DFT results

Q: What does r2SCAN give for YIn<sub>2</sub>SbO<sub>7</sub> (space group Cmcm)?
A: The high-frequency dielectric constant ε<sub>∞</sub> (r2SCAN) is 4.16.

Q: What does r2SCAN give for CaY<sub>2</sub>Te<sub>4</sub> (space group Pnma)?
A: The high-frequency dielectric constant ε<sub>∞</sub> (r2SCAN) is 6.47.

Task: estimate the r2SCAN result for BaHSi<sub>2</sub>B<sub>2</sub>O<sub>8</sub>F (space group P1).
Answer: high-frequency dielectric constant ε<sub>∞</sub> (r2SCAN) 2.76

Q: What does r2SCAN give for ZnGa<sub>2</sub>SnN<sub>4</sub> (space group Pmn2<sub>1</sub>)?
A: The high-frequency dielectric constant ε<sub>∞</sub> (r2SCAN) is 6.18.

Task: estimate the r2SCAN result for BaAg<sub>2</sub>SiSe<sub>4</sub> (space group I-42m).
Answer: high-frequency dielectric constant ε<sub>∞</sub> (r2SCAN) 6.63

Q: What does r2SCAN give for Ba2Bi2O5 (space group P21/c)?
A: The high-frequency dielectric constant ε<sub>∞</sub> (r2SCAN) is 4.76.

Q: What does r2SCAN give for double perovskite La<sub>2</sub>MgSnO<sub>6</sub>?
A: The high-frequency dielectric constant ε<sub>∞</sub> (r2SCAN) is 4.23.

Task: estimate the r2SCAN result for LiCa<sub>2</sub>AlAs<sub>2</sub>Se (space group P2/m).
Answer: high-frequency dielectric constant ε<sub>∞</sub> (r2SCAN) 6.99

Q: What does r2SCAN give for Ac<sub>3</sub>SiN<sub>4</sub>F (space group I4/mcm)?
A: The high-frequency dielectric constant ε<sub>∞</sub> (r2SCAN) is 6.38.

Experiment gives Al2O3 (R-3c) an electronic permittivity of 3.1 (single crystal, 300 K).
Q: What does r2SCAN give for alpha-Al2O3 (space group R-3c)?
A: The high-frequency dielectric constant ε<sub>∞</sub> (r2SCAN) is 3.06.

Q: What does r2SCAN give for Rb<sub>2</sub>HgF<sub>4</sub> (space group Cmce)?
A: The high-frequency dielectric constant ε<sub>∞</sub> (r2SCAN) is 2.39.

Q: What does r2SCAN give for beta-TeO<sub>3</sub>?
A: The high-frequency dielectric constant ε<sub>∞</sub> (r2SCAN) is 4.40.